Compound, Case, Method, Average Be–host bond length in the topmost atomic layer [Å], Average Be–host bond length for Be in the second atomic layer [Å], Average bond length between Be in the third atomic layer and its host neighbors [Å], Mean Be-host bond length in the third subsurface layer [Å], d_avg of the Be–host bonds with Be in atomic layer 6 [Å]
clean InN(10-10), "neutral Be atom on In's site, 1.61 nm² cell", r2SCAN+rVV10, 1.70, 1.80, 1.85, 1.86, 1.87